{"formula": "amorphous HfO2 with 6.7 OH/nm²", "case": "tetrakis(dimethylamido)hafnium adsorbed on a full inhibitor layer of 1-hexyne (bound by BuCCH + OH* → C6H9* + H2O; 5.0 per nm²), 1.19 nm² cell", "xc": "transition-state theory on ωB97M-V//r2SCAN+rVV10", "remark": "not checked against measurements; one patch of a glass that a learned potential made; with estimated vibrations", "Ea(molecular desorption, 250 °C) in the Arrhenius rate law [eV]": 0.77, "log10 of the molecular desorption rate constant in s⁻¹ at 150 °C": 10.0, "log10 of the molecular desorption rate constant in s⁻¹ at 250 °C": 11.7, "log10 of the molecular desorption rate constant in s⁻¹ at 350 °C": 12.9}
{"formula": "TiN(111) with θ(O) = 1 at the next N sites and θ(H) = 1/3 on top of the O", "case": "H2 adsorbed on a full inhibitor layer of trimethoxy(propyl)silane (bound by Si(nPr)(OMe)3 + H* → SiC5H13O2* + CH4O; 1.8 per nm²), 1.62 nm² cell", "xc": "transition-state theory on rev-vdW-DF2//r2SCAN+rVV10", "remark": "r2SCAN+rVV10 missed its lab check on layers' densities and losses", "Ea(molecular desorption, 250 °C) in the Arrhenius rate law [eV]": 0.01, "log10 of the molecular desorption rate constant in s⁻¹ at 150 °C": 12.8, "log10 of the molecular desorption rate constant in s⁻¹ at 250 °C": 12.8, "log10 of the molecular desorption rate constant in s⁻¹ at 350 °C": 12.8, "log10 of the molecular desorption rate constant in s⁻¹ at 450 °C": 12.8}